{"formula": "Sc₅Si₃", "sg": "P6₃/mcm, No. 193", "case": "Nb_Sc center (8-fold site), substitution level 1/30", "xc": "hybrid DFT (HSE06)", "density of states within about 0.4 eV of the Fermi energy [states/eV per atom]": 0.426}
{"formula": "Ti2Ni12AlGa", "sg": "I4/mmm", "xc": "AM05", "density of states within about 0.4 eV of the Fermi energy [states/eV per atom]": 0.817}
{"formula": "TaTi₄Ge₃", "sg": "C2/c, No. 15", "xc": "DFT (r2SCAN)", "density of states within about 0.4 eV of the Fermi energy [states/eV per atom]": 0.748}
{"formula": "Zn₃AgAu₁₂", "sg": "P4/mmm, No. 123", "case": "neutral v_Au center (site 2 of 5), supercell of 32 atoms", "xc": "hybrid DFT (HSE06)", "density of states within about 0.4 eV of the Fermi energy [states/eV per atom]": 0.232}
{"formula": "LaFeCN", "sg": "P4/nmm", "case": "Mn substituting for Fe, 1 in 8", "xc": "r2SCAN+rVV10", "density of states within about 0.4 eV of the Fermi energy [states/eV per atom]": 0.262, "spin polarization near the Fermi level [%]": 38.63, "net spin magnetization integrated over the cell [μ_B]": 14.18, "maximum local spin moment [μ_B]": 2.209}
{"formula": "CuAuCa₂", "sg": "P4/mmm, No. 123", "case": "Zn_Cu center, substitution level 1/8", "xc": "hybrid DFT (HSE06)", "density of states within about 0.4 eV of the Fermi energy [states/eV per atom]": 0.575}
{"formula": "Zn₇Pd", "sg": "Fm3̄m, No. 225", "case": "neutral v_Zn center (next to 2 Pd and 10 Zn), supercell of 32 atoms", "xc": "DFT (r2SCAN)", "density of states within about 0.4 eV of the Fermi energy [states/eV per atom]": 0.231}
{"formula": "Nb5Si3", "sg": "Fmmm", "case": "Hf substituting for Nb (4-fold site), 1 in 20", "xc": "DFT (LDA)", "density of states within about 0.4 eV of the Fermi energy [states/eV per atom]": 0.402}
{"formula": "ordered RuGe₀.₅Sn₀.₅", "sg": "P4/mmm, No. 123", "case": "neutral Ru_Sn center, supercell of 32 atoms", "xc": "DFT (LDA)", "density of states within about 0.4 eV of the Fermi energy [states/eV per atom]": 0.517}
{"formula": "WS₂ (tungsten disulfide)", "sg": "R3̄m, No. 166", "xc": "r2SCAN+D3(BJ)", "density of states within about 0.4 eV of the Fermi energy [states/eV per atom]": 0.393}
{"formula": "Ni2B", "sg": "I4/mcm", "xc": "r2SCAN+SOC", "density of states within about 0.4 eV of the Fermi energy [states/eV per atom]": 0.619}
{"formula": "Al₇Cu₂Co₅", "sg": "P4/mmm, No. 123", "case": "Zn_Al center (site 1 of 4), doped with 7.14% zinc", "xc": "AM05", "density of states within about 0.4 eV of the Fermi energy [states/eV per atom]": 0.421}
{"formula": "Sn₃Sc₄Y₂O₂", "sg": "I4/mmm, No. 139", "xc": "optPBE-vdW", "density of states within about 0.4 eV of the Fermi energy [states/eV per atom]": 0.540}
{"formula": "V2W3CN4", "sg": "P3m1", "case": "neutral C vacancy, 40-atom cell", "xc": "BEEF-vdW", "remark": "doubtful: the average over energy may be far from the value at the Fermi level itself, and can even change the other way", "density of states within about 0.4 eV of the Fermi energy [states/eV per atom]": 0.469}
{"formula": "CaLa3Ti4O12", "sg": "Pm", "case": "S substituting for O (site 7 of 8), 1 in 24", "xc": "AM05", "density of states within about 0.4 eV of the Fermi energy [states/eV per atom]": 0.388}
{"formula": "BiSnAg₂Te₄", "sg": "P2/m, No. 10", "xc": "SG4", "density of states within about 0.4 eV of the Fermi energy [states/eV per atom]": 0.340}
{"formula": "FeRu₂TiC", "sg": "C2/m, No. 12", "xc": "vdW-DF2", "density of states within about 0.4 eV of the Fermi energy [states/eV per atom]": 0.483}
{"formula": "Al₅Cu₇Ti", "sg": "C2, No. 5", "case": "Si_Al center (next to 6 Cu), substitution level 1/10", "xc": "HISS", "density of states within about 0.4 eV of the Fermi energy [states/eV per atom]": 0.236}
{"formula": "Mg3Y3RhPd2", "sg": "P31m", "case": "neutral Pd vacancy, 27-atom cell", "xc": "DFT (PBEsol)", "density of states within about 0.4 eV of the Fermi energy [states/eV per atom]": 0.743}
{"formula": "Ni₃VSe₄", "sg": "P4̄3m, No. 215", "xc": "hybrid DFT (HSE06)", "density of states within about 0.4 eV of the Fermi energy [states/eV per atom]": 0.729}
{"formula": "GaCuPd₂Sc₄", "sg": "R3̄m, No. 166", "case": "Al_Ga center, substitution level 1/4", "xc": "DFT (PBEsol)", "density of states within about 0.4 eV of the Fermi energy [states/eV per atom]": 0.716}
{"formula": "Hf2Ni", "sg": "I4/mcm", "case": "Cu substituting for Ni, 25% Cu", "xc": "DFT (LDA)", "density of states within about 0.4 eV of the Fermi energy [states/eV per atom]": 1.031}
{"formula": "GaAuCa₂", "sg": "Fm3̄m, No. 225", "case": "neutral v_Ga center, supercell of 32 atoms", "xc": "DFT (PBEsol)", "density of states within about 0.4 eV of the Fermi energy [states/eV per atom]": 0.584}
{"formula": "Ru2ZnAl3", "sg": "P4/mmm", "case": "Ag substituting for Zn, 1 in 4", "xc": "hybrid DFT (HSE06)", "remark": "doubtful", "density of states within about 0.4 eV of the Fermi energy [states/eV per atom]": 0.208}